r2SCAN+rVV10 on rescaled rev-vdW-DF2 geometries gives substitutional Ta on one Si site 1.5 Å below the Si-terminated CoSi<sub>2</sub>(111) surface (remark: the same calculation in rev-vdW-DF2 missed its lab check on pure metals; the thin clean slab is slightly more stable with its upper planes slid) a formation energy of substitutional Ta on the Si site (referenced to the elemental solids) of 0.60 eV and an energy change on moving the impurity to this site from an equivalent site 6.1 Å below the surface of -0.06 eV.

harmonic transition-state theory on RPBE//rev-vdW-DF2 predicts that the reaction Ru(EtCp)2* → Ru(EtCp)* + (EtCp)* on Ru(0001) precovered with 0.6 (EtCp) per nm² (A = 1.59 nm²) (remark: any barrier to entering the layer is left out; DFT didn't follow the whole path; may be too fast, as any rise to the separated fragments isn't counted) has a log₁₀ of the reaction probability per gas-surface collision at 300 °C, without blocking by the layer of -26.4.